Calculated properties

Crystal  Symmetry  Case  Method  RPBE formation energy with respect to the mixture of competing phases [meV atom⁻¹]
Bi4K3Te8  No. 164  compare: mixture  RPBE against the same mixture  50
Pt5Si2  I4/mcm  compare: mixture  RPBE against the same mixture  52
spinel MgRh2O4  Fd-3m  compare: mixture  RPBE against the same mixture  -37